Computed values

Formula & Symmetry & Theory & Result \\
\hline
Na2Zn3SnAs4 & Cm & r2SCAN meta-GGA & volume 23 Å³ per atom \\
ZrRhSb & F-43m & HSE06 hybrid DFT & theoretical band gap 1.5 eV \\
VMo5 & Cmmm & r2SCAN meta-GGA & volume 15 Å³ per atom \\
ScPd2Sn2 (012) surface & Pmmn & r2SCAN meta-GGA & work function 4.1 eV \\